DFT results

| crystal | space group | system | theory | remark | result |
|---|---|---|---|---|---|
| MgZn2O3 | C2221, orthorhombic | (110) surface, 12.9 Å film | DFT (LDA) | - | EA 5.1 eV |
| Ag2TeS | P1, triclinic | point defect Zn_Ag (site 3 of 4), 1 in 16 | DFT-r2SCAN | doubtful: it includes the strain energy of another functional's geometry | substitutional energy -0.2 eV |
| Sc3PdAg2 | P4/mmm, tetragonal | - | DFT-HSE06 | - | DOS within ~0.4 eV of E_F 0.589 states/eV per atom |
| TiPtS4 | P-3m1, trigonal | point defect Rh_Pt, 1 in 6 | r2SCAN+D3(BJ) | - | lattice parameter a 3.483 Å; lattice parameter c 21.37 Å; mean distance between the dopant and its 6 nearest neighbours 2.353 Å; ΔV_atom/V_atom -2.279 % |
| cubic BaNbO3 | - | point defect Gd_Nb, 1 in 7 | DFT-HSE06 | - | DOS within ~0.4 eV of E_F 0.162 states/eV per atom; spin polarisation near the Fermi level 7.98 %; total magnetization of the cell 6.031 μB; largest on-site spin moment 6.909 μB |
| TiRh5As | P4/mmm, tetragonal | point defect Ru_Rh (11-fold site), 1 in 20 | DFT-r2SCAN | - | lattice parameter a 3.909 Å; lattice parameter c 6.703 Å; mean distance between the dopant and its 11 nearest neighbours 2.695 Å; ΔV_atom/V_atom 0.019 % |
| ScAgSe2 | P-3m1 | Ti substituting for Sc, 1 in 9 | PBEsol+SOC | - | total magnetization of the cell 0.918 μB; largest on-site spin moment 0.630 μB; maximum on-site orbital magnetic moment (absolute value) 0.033 μB |
| Ga2Al2NP3 | P1, triclinic | neutral point defect v_Al (next to 2 N), 32-atom cell, from the pure elements | DFT-r2SCAN | - | formation enthalpy 4.4 eV |
| Cd2SnGeAs4 | I-42m | (100) surface, 14.7 Å film | r2SCAN+D3(BJ)-ATM | - | VBM depth below vacuum 5.0 eV |
| MgSc6SnN8 | P-42m, tetragonal | point defect Si_N (next to 1 Mg and 3 Sc), 1 in 16 | DFT-HSE06 | - | calculated electronic gap between occupied and empty levels 0.887 eV; total magnetization of the cell 1 μB; largest on-site spin moment 0.211 μB |
| Ti6Ir7Al16 | Fm-3m | Pd substituting for Ir (site 1 of 2), 1 in 7 | vdW-DF-cx | - | DOS within ~0.4 eV of E_F 0.463 states/eV per atom |
| Zr2TaRh | P4/mmm | (110) surface, 9.3 Å film | DFT-r2SCAN | - | DOS within ~0.2 eV of E_F 0.880 states/eV per atom |
| K2Al2SeS3 | P1, triclinic | - | MN12-SX | - | median optical transition energy 7.455 eV |
| Cd3Zn2S5 | C2, monoclinic | (100) surface, 13.4 Å film | HISS | - | EA 4.5 eV |
| V5Ru6Zn | Cmmm, orthorhombic | - | DFT-r2SCAN | - | DOS within ~0.4 eV of E_F 1.019 states/eV per atom |
| In2Ga2PAs3 | Fmm2, orthorhombic | neutral point defect In_i, 32-atom cell, from the pure elements | DFT (LDA) | doubtful: it includes the strain energy of another functional's geometry | formation enthalpy 2.9 eV |